DFT results

Within PET-OMAD-S (machine-learned potential), BaP2B2O7 (R-3m) is found to have a G_VRH of 67.83 GPa, a Hill-averaged Young's modulus of 168.0 GPa, a ν_VRH of 0.238, an isotropic aggregate VP of 7.193 km s⁻¹, an aggregate shear-wave velocity VS of 4.215 km s⁻¹ and a θD from the mean sound velocity of 606.6 K.

NaSnH (P2_1/m) was studied in AM05 (remark: without LO-TO splitting), where its ω_max(Γ) equals 1374 cm-1.

Within r²SCAN, Nb2Pd (I4/mcm) (-1.6% biaxial strain in the (001) plane) is found to have a strain perpendicular to the (001) plane of 1.221 %.

Within PBEsol, Ta2S5 (C2/c) is found to have a hole effective mass (harmonic mean over directions) of 0.237 mₑ, a G_VRH of 32.95 GPa, a Hill-averaged Young's modulus of 79.86 GPa, a ν_VRH of 0.212 and an isotropic aggregate VP of 3.859 km s⁻¹.